DFT results

compound  symmetry  case  theory  remark  result
SnSSe/PtSe2 stack with the upper layer slid 1/6 of the long diagonal away from AbC CbA stacking, SnSSe uppermost in S-Sn-Se order from the bottom  -  sites lettered from the bottom, anions in capitals, strained to a common lattice, AbC AcB is at 1/3  r2SCAN+rVV10  not checked against measurements  energy relative to AbC AcB stacking 47.79 meV per unit cell; interlayer spacing between the facing atomic planes 3.492 Å; electrostatic potential step (vacuum above minus below) 356.7 mV
wurtzite gallium mononitride  P63mc  W dopant on a Ga site (WGa), charge +2, spin 1/2, about Cs symmetry, nucleus: Ga with 4 N at 1.91 to 2.06 Å, 3.2 Å from the atom with the most spin, mean of 2 alike  DFT-HSE06  the isotropic part lacks core polarization  principal ⁶⁹Ga hyperfine value (smallest in size) 27.2 MHz; principal ⁶⁹Ga hyperfine value (middle in size) 27.7 MHz; principal ⁶⁹Ga hyperfine value (largest in size) 31.3 MHz
H diffusion along the coincidence interface of Ru(0001) with N-terminated wurtzite AlN(000-1)  -  matched at 4:3 surface cells, rotated by 30°, AlN strained by 0.5% and 0.5%  RPBE  the same calculation in r2SCAN missed its lab check; an idealized interface  segregation energy from its most stable site in bulk Ru (negative if bound) -0.02 eV
polar o-Hf0.25Zr0.75O2 with 3.12% of the cations replaced by Sr and 1.56% of the O sites left vacant as compensation  -  stress-free, one quasi-random Zr24Hf7SrO63 cell, uniform polarization reversal with oxygen crossing the cation planes, through Pbcm  r2SCAN+rVV10  -  volume per cation site (at the transition state) 33.21 Å³; calculated band gap (at the transition state) 3.73 eV
InP (indium monophosphide)  F-43m  ordered alloy with N on 1 of 8 P sites, neutral In8P7N cell of symmetry F-43m, in shear on (111) along [11-2], other stresses relaxed  DFT-r2SCAN  -  strain normal to the plane (at 1.4% shear strain) 0.0 %; strain normal to the plane (at 3.5% shear strain) 0.0 %; strain normal to the plane (at 7% shear strain) 0.0 %; strain normal to the plane (at 10.5% shear strain) 0.0 %; strain normal to the plane (at 14% shear strain) -0.1 %; strain normal to the plane (at 17.5% shear strain) -0.3 %
wurtzite AlN with Ca on 8.33% of the cation sites and Hf on 8.33% of the cation sites  -  (0001) film at -3% biaxial strain, one quasi-random Al40Ca4Hf4N48 cell, lowest unconstrained path found for polarization reversal in 48 formula units  DFT-r2SCAN  not checked against measurements  switching barrier 86.1 meV per formula unit
NiAl (nickel monoaluminide)  Pm-3m  randomly placed Nb atoms on Al sites, 11.8 per 100 lattice sites, or 24% of the Al sites, begun with parallel moments, atoms at rest, averaged over directions  LDA + Kubo-Greenwood on PBEsol geometries  -  residual resistivity of one spin channel alone (spin parallel to the starting moments) 230 μΩ cm; residual resistivity of one spin channel alone (spin antiparallel to the starting moments) 230 μΩ cm
loss of CH3 from adsorbed Al(CH3)3, giving Al(CH3)2* and CH3*, on Al-terminated Al3Ta(110) already carrying 8.6 CH3O per nm²  -  1.4 nm² cell  r2SCAN+rVV10//rev-vdW-DF2  the same calculation in rev-vdW-DF2 missed its lab check on clean surfaces' barriers; the surface itself rearranges; the layer rearranges into a higher form than its reference, and a lower one may exist; an adsorbed state may be short-lived; the layer has a lower arrangement that the search missed; the saddle has no imaginary mode on a rigid slab; getting through the layer probably has a higher barrier  reverse activation barrier from the separately adsorbed products 1.71 eV
Ga dangling bond (backed by three N) after H addition, near the Si3N4/GaN(1-100) interface  -  0.6 Å into the GaN from interface 1  DFT-HSE06  one site in one model; shallow levels aren't counted; a lower structure may be missing; the carrier is trapped on other atoms nearby  stable charge with the Fermi level at the VBM of GaN 1 e; stable charge with the Fermi level at the CBM of GaN 0.00 e
Ru(hfac)2(CO)2 adsorbed on Ru(0001) precovered with 12.6 Si per nm²  -  1.59 nm² cell, hfac: hexafluoroacetylacetonate  r2SCAN+rVV10//rev-vdW-DF2  the same calculation in rev-vdW-DF2 missed its lab check on clean surfaces; an adsorbed state may be short-lived; the layer has a lower arrangement that the search missed; the search may have missed a lower arrangement of the layer  adsorption energy (negative if bound) -1.49 eV
surface reaction cyclo[CH(SiH3)CHCHCHCH]* -> cyclo[CH(SiH2)CHCHCHCH]* + H* on Si-terminated ZrSi2(021) (cell setting with c < a < b)  -  -  harmonic transition-state theory on rev-vdW-DF2  this method missed its lab check on barriers; the barrier may be too low, as DFT didn't follow the whole path  log10 of the forward rate constant in s⁻¹ (200 °C) 7.1; log10 of the forward rate constant in s⁻¹ (300 °C) 8.0; log10 of the forward rate constant in s⁻¹ (400 °C) 8.6; log10 of the backward rate constant in s⁻¹ (300 °C, per site at unit coverages) 1.5; log10 of the reaction probability per collision from the gas (300 °C) 0.0
transition state of the gas-phase protolysis Nb((CH3)3CN)(N(CH3)2)3 + (CH3)3CNH2 → Nb((CH3)3CNH)((CH3)3CN)(N(CH3)2)2 + HN(CH3)2  -  singlet path  ωB97X-D3(BJ)  -  magnitude of the imaginary frequency 1300 cm-1; total Hirshfeld charge on the first reactant's atoms 0.04 e
cleavage of CH3CH(CH3)CH3* into CH3CH(CH2)CH3* and H* on the Al/Cu-terminated (101) surface of θ-phase CuAl2  -  -  optB88-vdW//rev-vdW-DF2  the same calculation in rev-vdW-DF2 missed its lab check  activation barrier from the adsorbed reactant 1.69 eV; energy of the transition state relative to the gas-phase reactant 1.27 eV
cleavage of the Ge–Si bond by HF in water for the GeH2(SiH3)-SiH3 cluster model of SiGe  -  2 further explicit waters, etchant at 1 mol/L, direct path with no adduct  ωB97M-V/SMD//B3LYP-D4  this method missed its lab check; the change with temperature is unreliable; ωB97M-V's barriers for Ge and SiGe are far above those from measured etch rates  Gibbs energy barrier at 80 °C (largest rise from the reactants or any minimum reached first) 199.5 kJ/mol; log10 of the Eyring rate per bond in s⁻¹ (80 °C, 1 mol/L of etchant) -16.6
clean c-TaN(100) with a distorted structure  -  C atom (bonded to 2 H, C and S) of intact adsorbed BuSH, coverage 0.65 per nm²  r2SCAN ΔSCF on r2SCAN+rVV10 geometries  not checked against measurements; the thin slab distorts; the surface is metastable, as it has a lower form; the slab is probably too thin, so it may be 0.4 eV off  core-level C 1s binding-energy shift (relative to C bonded to 2 H, C and S in gaseous BuSH, after adding the adsorbate-free surface's work function) -1.75 eV; initial-state part of the C 1s shift (relative to C bonded to 2 H, C and S in gaseous BuSH, after adding the adsorbate-free surface's work function) 0.96 eV; final-state (screening) part of the C 1s shift (relative to C bonded to 2 H, C and S in gaseous BuSH, after adding the adsorbate-free surface's work function) -2.71 eV
cadmoselite (cadmium(II) selenide)  -  interstitial Ar (Ar_i), with the pure elements as reservoirs  rev-vdW-DF2 with HSE06 band edges  a lower state may be missing; not checked against measurements  formation energy with Fermi level in mid gap 1.71 eV; most stable charge with Fermi level in mid gap 0.00 e
α-Al2O3  R-3c  F on O's site next to Zn on Al's site, charge -2, atom: F with 3 Al at 1.77 to 2.29 Å, 3 O at 2.16 to 2.29 Å and 1 Zn at 2.17 Å, part of the defect  r2SCAN ΔSCF  such values missed their lab check, which had only other elements  core-level F 1s binding-energy shift (relative to F on O's site at charge +1) -4.58 eV; initial-state part of the F 1s shift (relative to F on O's site at charge +1) -4.29 eV; final-state (screening) part of the F 1s shift (relative to F on O's site at charge +1) -0.29 eV
β-trisilicon tetranitride  -  Hf-C pair (HfSi–CSi), charge +1, spin 1/2, about C1 symmetry, nucleus: N with 2 Si at 1.70 to 1.71 Å and 1 Hf at 1.99 Å, 2.67 Å from the atom with the most spin  DFT-HSE06  the sign means little, as η is near 1  quadrupole coupling eQVzz/h of ¹⁴N 1.09 MHz; field-gradient asymmetry η 0.99
4H-carborundum  -  interstitial Rh (Rh_i), 4H polytype, charge +1, spin 1, about C3v symmetry, nucleus: C with 4 Si at 1.88 to 1.90 Å, 5.0 Å from the atom with the most spin, mean of 6 alike  DD-PBE0 on HSE06 geometries  the ground state is unsure  isotropic ¹³C hyperfine coupling a 3.45 MHz; axial ¹³C hyperfine coupling b (A∥ = a + 2b) 0.27 MHz; net spin on the atom (in its Voronoi cell) 0.005 electrons
clean (100) surface of silicon with p(2×2) ordering of buckled dimers  -  Pt atom (bonded to 5 C, and to Si of the surface) of intact adsorbed Pt(MeCp)Me3, coverage 0.85 per nm²  HSE06 ΔSCF on r2SCAN+rVV10 geometries  its lab check passed, but had no case like this; partly dissociated, with a bond stretched by over 18%; its calibration, in a metal, may not carry over; at best metastable, as a reacted form is lower; less sure for a transition metal in a compound  core-level Pt 4f7/2 binding energy (from the vacuum level of the adsorbate-free surface, calibrated to one measured line) 77.95 eV
a free-standing (111) film of 6 cation layers cut from polar orthorhombic (Pca21) HfO2  -  polar axis c, with 1 × (OH⁻ added on the positive face and H⁺ added on the negative face), doped with 1 Al for Hf and 1 interstitial H per 45 Å² cell, dopants in the outermost cation layer at the polarization's positive face  r2SCAN+rVV10  not checked against measurements; sensitive to the arrangement of H  change on doping in the vacuum-level step (polarization's positive face minus polarization's negative face) 0.15 eV
a-Al2O3/a-InGaZnO4 stack  -  Al atom (bonded to 4 O at 1.75 to 1.99 Å; 3.8 Å from the defect's centre; 2.9 Å into the amorphous Al2O3 from the interface) at an O vacancy with added F (charge +1; 0.9 Å into the amorphous Al2O3 from the interface) in a stack  HSE06 ΔSCF  atoms' shifts narrowly missed their lab check; one small model of the interface; includes a wider rearrangement of the stack; atoms move off their sites; the frozen core made Al's shifts 12% off in test molecules  core-level Al 2p binding-energy shift (relative to the same atom without the defect) 1.10 eV
normal spinel magnesium aluminium oxide  -  Ta dopant on a Mg site (TaMg), with the pure elements as reservoirs  r2SCAN with HSE06 band edges  an unsure finite-size correction; not checked against measurements  formation energy with Fermi level in mid gap 3.34 eV; most stable charge with Fermi level in mid gap 3 e
gas-phase reaction Cu(C5H7O2)2 + Cl → Cu(CH3C(O)CHC(CH2)O)(C5H7O2) + HCl  -  acac: acetylacetonate  ωB97M-V//ωB97X-D3(BJ)  this method missed its lab check on transition metals' reaction enthalpies  reaction enthalpy at 298 K -35.3 kJ/mol; Gibbs energy of reaction at 100 °C and 1 bar -45.8 kJ/mol; Gibbs energy of reaction at 200 °C and 1 bar -49.0 kJ/mol; Gibbs energy of reaction at 300 °C and 1 bar -52.4 kJ/mol; Gibbs energy of reaction at 400 °C and 1 bar -55.8 kJ/mol